First-principles data

[r²SCAN] cubic PbVO3 (Pm-3m), spins alternating (001) planes: electronic density of states near the Fermi level (within about 0.4 eV) = 0.356 states/eV per atom, maximum local spin moment = 0.775 μB
[PBE+D3(BJ)] orthorhombic NbW2MoSe8 (Pmm2, #25), +1.5% (010) biaxial strain, out-of-plane dimension fixed (remark: doubtful: the average over energy may be far from the value at the Fermi level itself, and can even change the other way): electronic density of states near the Fermi level (within about 0.4 eV) = 0.259 states/eV per atom
[RPBE] cubic Co (Fm-3m, #225), non-spin-polarized: electronic density of states near the Fermi level (within about 0.4 eV) = 2.100 states/eV per atom
[PBEsol] hexagonal Ca3FeN3 (P63/m, #176), +0.5% equibiaxial strain in (0001): electronic density of states near the Fermi level (within about 0.4 eV) = 0.315 states/eV per atom, maximum local spin moment = 1.704 μB, strain energy per atom = 0.343 meV/atom, half-trace of the in-plane stress tensor (compression negative) = 0.853 GPa
[PBEsol] monoclinic WReS2Te2 (Pm, #6): electronic density of states near the Fermi level (within about 0.4 eV) = 0.205 states/eV per atom
[PBE] monoclinic ordered Ta0.5Nb0.5C (C2/m, #12), atomic ordering with C2/m symmetry: electronic density of states near the Fermi level (within about 0.4 eV) = 0.333 states/eV per atom
[GFN1-xTB (tight binding)] orthorhombic HfSi5C4Ge2 (Pmm2, #25), -0.8% equibiaxial strain in (100): electronic density of states near the Fermi level (within about 0.4 eV) = 0.123 states/eV per atom
[GFN1-xTB (tight binding)] orthorhombic TaWMo2Se8 (Pmm2, #25), +1.2% equibiaxial strain in (010): electronic density of states near the Fermi level (within about 0.4 eV) = 0.309 states/eV per atom, strain energy per atom = 2.944 meV/atom, half-trace of the in-plane stress tensor (compression negative) = 2.030 GPa
[PBEsol] ZrTa2C3 (C2/c): electronic density of states near the Fermi level (within about 0.4 eV) = 0.292 states/eV per atom
[PBE] cubic Ti2C (Fd-3m, #227), -3% (001) biaxial strain, out-of-plane dimension fixed: electronic density of states near the Fermi level (within about 0.4 eV) = 0.555 states/eV per atom, strain energy per atom = 25.60 meV/atom, half-trace of the in-plane stress tensor (compression negative) = -10.70 GPa
[r²SCAN] La-123 (Ba2LaCu3O7), +1.5% equibiaxial strain in (001) (remark: doubtful): electronic density of states near the Fermi level (within about 0.4 eV) = 0.318 states/eV per atom, strain energy per atom = 4.706 meV/atom
[revPBE] hexagonal WSe3 (P6/mmm, #191): electronic density of states near the Fermi level (within about 0.4 eV) = 0.696 states/eV per atom